{"formula": "the gas-phase oxygen transfer Ni(CO)3 + N2O → NiO(CO)3 + N2", "xc": "PBE0-D3(BJ)//ωB97X-D3(BJ)", "remark": "the same calculation in ωB97M-V missed its lab check on activation energies; a far lower saddle may exist", "activation enthalpy at 298 K (from separated reactants, triplet path) [kJ/mol]": 199.9}
{"formula": "gas-phase reaction TiBr4 + HF → TiFBr3 + HBr", "xc": "CCSD(T)//PBE0-D3(BJ)", "remark": "not checked against measurements; the barrier from the reactants' complex may be much higher", "activation enthalpy at 298 K (one step, from separated reactants) [kJ/mol]": 43.7}
{"formula": "gas-phase reaction MoBr4 + H2 → MoHBr3 + HBr", "xc": "PBE0-D3(BJ)//ωB97M-V", "remark": "not checked against measurements; the saddle lies below the separated products; oxidative addition wasn't searched", "activation enthalpy at 298 K (one step, from separated reactants) [kJ/mol]": 107.3}
{"formula": "gas-phase reaction Al(iPr-amd)(CH3)2 → Al(CH3)3 + CH3CH(CH3)NCNCH(CH3)CH3", "case": "iPr-amd: N,N'-diisopropylacetamidinate", "xc": "PBE0-D3(BJ)", "remark": "the same calculation in ωB97M-V missed its lab check on main-group barriers; the saddle lies below the separated products; a bond opens before this saddle, over an unknown barrier", "activation enthalpy at 298 K (one step) [kJ/mol]": 245.6, "activation entropy at 298 K and 1 bar (one step) [J/(mol K)]": 5}
{"formula": "protonolysis reaction Ir(CH2CHCH2)(CO)3(g) + HCl(g) → IrCl(CO)3(g) + CH3CHCH2(g)", "xc": "ωB97M-V//ωB97X-D3(BJ)", "remark": "this method missed its lab check on activation energies; part of the path wasn't followed, so the barrier may be higher", "activation enthalpy at 298 K (from separated reactants, singlet path) [kJ/mol]": 49.8}
{"formula": "gas-phase reaction Se(nPr)2 → SeH(nPr) + propene", "xc": "ωB97M-V//PBE0-D3(BJ)", "remark": "not checked against measurements", "activation enthalpy at 298 K (one step) [kJ/mol]": 287.9, "Gibbs energy of activation at 298 K and 1 bar (one step) [kJ/mol]": 285, "Gibbs energy of activation at 500 K and 1 bar (one step) [kJ/mol]": 282, "Gibbs energy of activation at 700 K and 1 bar (one step) [kJ/mol]": 280}
{"formula": "H + RuCl4 → HCl + RuCl3 (abstraction, gas phase)", "xc": "PBE0-D3(BJ)//ωB97X-D3(BJ)", "remark": "the same calculation in ωB97M-V missed its lab check on activation energies; a ground state's spin is unsure; a far lower saddle may exist", "activation enthalpy at 298 K (from separated reactants, doublet path) [kJ/mol]": -127.8}
{"formula": "gas-phase reaction SiEt4 + H2S → SiEt3(SH) + C2H6", "xc": "ωB97M(2)//PBE0-D3(BJ)", "remark": "not checked against measurements; the barrier from the reactants' complex may be much higher", "activation enthalpy at 298 K (one step, from separated reactants) [kJ/mol]": 212.4}